Calculated properties

| crystal | case | method | remark | ΔE_rxn (electronic) [eV] | free energy change of the reaction at 200 °C, 1 bar of each gas [eV] | free energy change of the reaction at 300 °C, 1 bar of each gas [eV] | free energy change of the reaction at 400 °C, 1 bar of each gas [eV] |
|---|---|---|---|---|---|---|---|
| reaction Ti(N(CH3)2)3Cp(g) + 15/4 [AlH(CH3)2]2(g) → TiAl(s) + 13/2 Al(CH3)3(g) + 3 HCN(g) + 7/2 CH4(g) | - | rev-vdW-DF2 | this method missed its lab check, putting depositions too far uphill | 4.87 | -2.10 | -3.49 | -4.86 |
| reaction 1/2 [RhCl(PF3)2]2(g) + 1/2 HCHO(g) → Rh(s) + 2 PF3(g) + 1/2 CO(g) + HCl(g) | - | r2SCAN+rVV10//rev-vdW-DF2 | this method missed its lab check, putting depositions too far uphill | 1.86 | -0.21 | -0.59 | -0.96 |
| the reaction 1/2 Co2(CO)8(g) + 6 SiH2Cl2(g) → CoSi2(s) + 4 SiHCl3(g) + 4 CO(g) + 4 H2(g) | - | rev-vdW-DF2 | this method missed its lab check, putting depositions too far uphill | 1.29 | -2.17 | -2.81 | -3.45 |
| the reaction Mo(N(CH3)2)4(g) + 2 SiH3N(CH3)2(g) → MoSi2(s) + 6 CH3NCH2(g) + 6 H2(g) | - | r2SCAN+rVV10//rev-vdW-DF2 | this method missed its lab check, putting depositions too far uphill | 5.15 | -1.71 | -2.91 | -4.11 |
| RuO4/CH3CH(CH3)OH process for Ru, RuO4(g) + 4 CH3CH(CH3)OH(g) → Ru(s) + 4 CH3C(CH3)O(g) + 4 H2O(g) | - | r2SCAN+rVV10//rev-vdW-DF2 | this method missed its lab check, putting depositions too far uphill | -3.76 | -6.57 | -7.10 | -7.63 |
| the reaction 1/2 Ni2Si(s) + Si2Cl6(g) → NiSi(s) + 3/2 SiCl4(g) | - | optB88-vdW//rev-vdW-DF2 | not checked against measurements | -0.21 | -0.47 | -0.51 | -0.55 |
| reaction IrF6(g) + (CH3)2NNH2(g) → Ir(s) + 2 HCN(g) + 6 HF(g) | - | rev-vdW-DF2 | this method missed its lab check, putting depositions too far uphill | -2.96 | -7.56 | -8.44 | -9.32 |
| reaction 49/6 NiAl(s) + Ni(CO)4(g) → 11/6 Ni5Al3(s) + 4/3 Al2O3(s) + 4 C(s) | - | RPBE//rev-vdW-DF2 | this method missed its lab check, putting depositions too far uphill | -9.69 | -7.66 | -7.27 | -6.86 |
| reaction WF6(g) + 7/2 SiH4(g) → WSi2(s) + 3/2 SiF4(g) + 7 H2(g) | - | r2SCAN+rVV10//rev-vdW-DF2 | this method missed its lab check, putting depositions too far uphill | -6.73 | -8.79 | -9.18 | -9.59 |
| reaction 3/2 MoSi2(s) + MoF6(g) → 1/2 Mo5Si3(s) + 3/2 SiF4(g) | - | RPBE//rev-vdW-DF2 | this method missed its lab check, putting depositions too far uphill | -5.25 | -5.61 | -5.68 | -5.76 |
| the reaction 4 PtSi(s) + PtF6(g) → 5/2 Pt2Si(s) + 3/2 SiF4(g) | - | rev-vdW-DF2 | this method missed its lab check, putting depositions too far uphill | -15.88 | -16.01 | -16.05 | -16.08 |
| reaction AlH3(N(CH3)3)(g) + MoO2I2(g) → Mo(s) + 1/2 AlI3(g) + 1/2 AlI(g) + HCN(g) + 2 CO(g) + 11/2 H2(g) | - | rev-vdW-DF2 | this method missed its lab check, putting depositions too far uphill | 5.57 | -0.28 | -1.28 | -2.29 |
| reaction 27/4 CoSi2(s) + Co(CO)3(NO)(g) → 1/4 Si3N4(s) + 31/4 CoSi(s) + 2 SiO2(s) + 3 SiC(s) | - | r2SCAN+rVV10//rev-vdW-DF2 | this method missed its lab check, putting depositions too far uphill | -17.57 | -15.63 | -15.24 | -14.85 |
| the reaction 9 RhSi(s) + Rh(acac)3(g) → 2 Rh5Si3(s) + 3 SiO2(s) + 39/4 C(s) + 21/4 CH4(g) | acac: acetylacetonate | RPBE//rev-vdW-DF2 | this method missed its lab check, putting depositions too far uphill | -13.93 | -16.34 | -16.77 | -17.17 |
| reaction Ir(EtCp)(cod)(g) + Al(C2H5)3(g) → IrAl(s) + cyclo[C(CCH2)CHCHCHCH](g) + 7 C2H4(g) + H2(g) | cod: 1,5-cyclooctadiene | r2SCAN+rVV10//rev-vdW-DF2 | this method missed its lab check, putting depositions too far uphill | 5.53 | -0.50 | -1.61 | -2.70 |
| the reaction 3 Ir(CH2CHCH2)3(g) + 10 SiH2I2(g) → Ir3Si5(s) + 5 SiI4(g) + 9 CH3CHCH2(g) + 11/2 H2(g) | - | r2SCAN+rVV10//rev-vdW-DF2 | this method missed its lab check, putting depositions too far uphill | -12.85 | -16.59 | -17.44 | -18.28 |